[r2SCAN+U+rVV10] CoSeO4·5H2O in P-1: magnetization M = 0.14 μ_B/atom